First-principles data

the aqueous cleavage of the Si-O bond of Si(OH)3-OSi(OH)2F (a cluster model of SiO2) by water (helped by H3PO4) (3 further explicit waters, etchant at 1 mol/L, associative path) was studied in r2SCAN-D4/SMD//B3LYP-D4 (remark: this method missed its lab check), where its Gibbs energy of the reactant complex relative to the separated reactants (25 °C) equals -6.6 kJ/mol, its Gibbs energy of the first transition state relative to the separated reactants (Si-O forms, 25 °C) equals 53.2 kJ/mol, its Gibbs energy of the intermediate relative to the separated reactants (adduct, 25 °C) equals 47.7 kJ/mol, its Gibbs energy of the second transition state relative to the separated reactants (Si-O breaks and 2 H transfers, 25 °C) equals 53.1 kJ/mol and its Gibbs energy of the product complex relative to the separated reactants (25 °C) equals 11.2 kJ/mol.
Within r2SCAN molecular dynamics, the recoil ejection of HfF from the surface of F-modified a-HfO₂ (O → 2 F, 2.5 per nm²), initially bare (outward normal kick, whole HfF moiety with shared ligands, anchored by 3 Hf-O, 3 Hf-F and 1 F-Hf bonds, Hf 2.83 Å below the highest atom, 1.19 nm² cell, 0 K) (remark: not checked against measurements; may be off, as the trajectory didn't conserve energy well; a learned potential made the glass) is found to have an outward kinetic energy left to the HfF4 once it has escaped (estimated after a recoil of 17.96 eV) of 0.66 eV.
Within rev-vdW-DF2, solid Ti(C11H19N2)3(C4H6N3) (C11H19N2 has SMILES CC(C)(C)c1cc(C(C)(C)C)[n-]n1, C4H6N3 has SMILES Cc1n[n-]c(C)n1) (molecular crystal, SG P21/c, 4 f.u./primitive cell, disordered structure treated as ordered) (remark: this method missed its lab check on differences between like compounds; this functional's sublimation energies depend on the pseudopotentials) is found to have a static sublimation energy (no vibrations) of 188.1 kJ/mol, a sublimation enthalpy at 298 K (estimated as the static energy minus 2RT) of 183.2 kJ/mol, an energy to separate the crystal into unrelaxed molecules of 206.0 kJ/mol and an energy change of a free molecule on relaxing from its shape in the crystal of -17.9 kJ/mol.
Solute Ir atoms in dititanium nitride in #136 (rich limits from the elemental reference phases or the onset of spontaneous vacancy formation, neglecting secondary compound phases) was studied in r2SCAN meta-GGA (remark: not checked against measurements; a lower, disordered structure isn't counted; this route is in doubt), where its equilibrium activation energy of diffusion as an interstitial, from its most stable site (Ti-rich) equals 2.11 eV and its equilibrium activation energy of diffusion as an interstitial, from its most stable site (N-rich) equals 4.31 eV.
the monocation [Pt(C₃H₃O₄)(H₂O)₃]⁺ in water solution (square planar, singlet, ligand bound by 1 carboxyl O, protonated at carboxyl O; ligand, in any protonation state: malonate) was studied in B3LYP-D4/C-PCM with no outer waters, where its bond length from Pt to the ligand's carboxyl O equals 2.004 Å, its shortest bond length from Pt to water equals 2.035 Å and its longest bond length from Pt to water equals 2.066 Å.
Within r2SCAN meta-GGA, N at the Σ3(110) twist GB in bcc W (interstitial solute, 2.35×10¹⁴ atoms/cm²) is found to have a shortest N-W distance of 2.02 Å, a Bader charge of the N solute of -1.66 e and an expansion normal to the boundary, relative to the clean one of 0.09 Å.
Within r2SCAN meta-GGA, Hf at the Σ13 (510) symmetric tilt grain boundary about [001] in bcc Mo (Mo substitutional site, 3.5 Å off the boundary plane, 1 solute/0.76 nm²) (remark: this method missed its lab check) is found to have a segregation energy from a substitutional site in bulk Mo (negative if bound) of -0.02 eV.
gaseous SeF (name: selenium monofluoride) was studied in binary-encounter-Bethe (BEB) theory on G0W0 levels//ωB97X-D3(BJ) (remark: this method missed its lab check), where its peak total electron-impact ionization cross section equals 5.10 Å².
Within HSE06 ΔSCF on r2SCAN+rVV10 geometries, a Co atom (bonded to 7 C) of intact adsorbed CoCp(CO)2 on TiO₂(101) (anatase, clean surface) (adsorption density 0.86 nm⁻²) (remark: its lab check passed, but had no case like this; its calibration, in a metal, may not carry over; less sure for a transition metal in a compound) is found to have a core-level Co 2p3/2 binding energy (from the vacuum level of the adsorbate-free surface, calibrated to one measured line) of 786.34 eV.
An In atom (bonded to 5 O; to 6 O without the defect; 3.75 Å from the defect) at an O vacancy (charge +2; the missing O was bonded to 3 In; nearest metals In at 2.3 Å, In at 2.3 Å, In at 2.6 Å, In at 3.0 Å and In at 3.5 Å) in In₂O₃ in the amorphous state was studied in HSE06 on r2SCAN geometries (remark: such values missed their lab check, which had only other elements; a learned potential made the glass; includes a lasting rearrangement of the glass), where its quadrupole coupling C_Q of ¹¹⁵In equals 304 MHz.
GaAlAs₂:S (P-4m2, [S] = 6.8×10²⁰ cm⁻³, 3.12% of As sites) (long-range-ordered alloy, regularly spaced neutral dopants, constrained to the pristine r2SCAN cell, no SO coupling) was studied in r2SCAN meta-GGA (remark: not checked against measurements), where its band velocity relative to the undoped band's (corrected for the array's band folding, at the Fermi surface) equals 0.97, its spectral weight kept by the unfolded band (at the Fermi surface) equals 90 %, its share of the band on S (at the Fermi surface) equals 3.6 % and its share of the band on the replaced atom before doping (at the Fermi surface) equals 1.1 %.
the first transition state in the aqueous cleavage of the Si-N bond of Si(OSiH3)3-NHSiH3 (a cluster model of silicon oxynitride) by F⁻ with NH4⁺ (3 further explicit waters, etchant at 1 mol/L, its parts already together, associative path; at this point: Si-F forms) was studied in B3LYP-D4/C-PCM, where its Si-N distance (bond to the leaving group) equals 1.719 Å, its magnitude of the imaginary frequency equals 109 cm-1, its Si-F distance (forming bond) equals 2.355 Å and its angle between the forming bond and the bond to the leaving group equals 79 degrees.